DFT results

With DFT (PBE), we obtain for the (11-20) rhombohedral Cd4HgSSe4 surface (R3m) (thickness t = 8.6 Å) a valence band maximum below the vacuum level of 5.57 eV.

Calculations on a neutral N vacancy (next to 4 Al and 2 Sc) in Sc2AlN3 (I4/mmm) (30-atom cell) with DFT (PBE) yield an average displacement of first-nearest-neighbor atoms away from the defect site of 0.106 angstrom and a largest displacement magnitude among host-lattice atoms of 0.267 angstrom.

With HSE06 hybrid DFT, we obtain for cubic PaS2 (Fm-3m) a magnetic moment of 0.33 μB/atom.

Calculations on the (11-20) surface of CuFe (R-3m) (6.2 Å film) with DFT (PBEsol) (remark: doubtful) yield a magnetic moment of 1.36 μB/atom.